Relaxed structures from a DFT study of an ordered monolayer of the phosphonic acid C8H19O3P (R-PO(OH)2 → RPO3H* + ½ H2, R = octyl) on bare Cu(100)

They can include metastable forms, forms that only their symmetry keeps from distorting, and reference structures, such as a clean host or a free molecule. Many lattices were held, and may come from another functional. Learned potentials proposed many of the starting structures, and made any amorphous part.

A slab (16 C, 24 Cu, 36 H, 6 O and 2 P atoms), relaxed in rev-vdW-DF2 with the first 12 atoms held:
84
Lattice="5.035 0 0 0 7.5525 0 0 0 36" pbc="T T F"
Cu 1.259 1.259 1
Cu 3.776 1.259 1
Cu 1.259 3.776 1
Cu 3.776 3.776 1
Cu 1.259 6.294 1
Cu 3.776 6.294 1
Cu 0 0 2.78
Cu 2.518 0 2.78
Cu 0 2.518 2.78
Cu 2.518 2.518 2.78
Cu 0 5.035 2.78
Cu 2.518 5.035 2.78
Cu 1.263 1.259 4.63
Cu 3.813 1.263 4.618
Cu 1.239 3.771 4.646
Cu 3.754 3.778 4.647
Cu 1.265 6.296 4.617
Cu 3.767 6.294 4.612
Cu 0.065 0 6.428
Cu 2.586 0.021 6.388
Cu 2.513 2.517 6.422
Cu 4.956 5.011 6.41
Cu 0.017 2.527 6.484
Cu 2.461 5.033 6.453
O 4.952 6.271 8.07
O 2.725 1.359 8.233
O 2.201 5.222 8.449
O 4.988 2.48 8.475
H 1.906 0.469 9.073
P 1.03 5.987 9.11
P 3.709 2.087 9.214
H 2.684 4.076 9.229
O 1.525 7.327 9.746
O 2.965 3.307 9.862
H 0.385 4.012 10.19
H 4.032 0.035 10.367
C 0.397 5.064 10.513
H 4.379 5.366 10.649
C 4.082 1.09 10.675
H 0.108 1.298 10.895
H 2.183 1.074 11.744
H 2.231 4.937 11.678
C 1.171 5.21 11.829
C 3.243 1.313 11.939
H 3.285 2.374 12.239
H 1.152 6.261 12.167
H 0.61 3.251 12.549
H 3.736 6.92 12.75
C 0.559 4.302 12.897
H 4.515 4.538 12.996
C 3.779 0.429 13.067
H 4.854 0.657 13.218
H 2.291 4.138 14.187
H 1.984 0.306 14.275
C 1.22 4.413 14.269
C 3.051 0.579 14.4
H 1.197 5.468 14.607
H 3.063 1.642 14.714
H 0.571 2.473 14.98
H 3.677 6.21 15.172
C 0.545 3.528 15.318
H 4.507 3.801 15.383
C 3.676 7.269 15.498
H 4.741 0 15.614
H 2.243 3.358 16.649
C 1.17 3.631 16.708
H 1.915 7.09 16.743
C 2.979 7.381 16.852
H 1.142 4.686 17.046
H 2.975 0.887 17.176
H 0.526 1.693 17.414
H 3.616 5.462 17.616
C 0.482 2.746 17.749
H 4.443 3.009 17.792
C 3.627 6.521 17.938
H 4.694 6.802 18.031
H 2.169 2.619 19.128
C 1.095 2.874 19.143
H 1.875 6.385 19.231
C 2.942 6.657 19.297
H 1.006 3.906 19.521
H 2.996 0.142 19.665
H 0.603 2.205 19.867
H 3.406 6.006 20.055
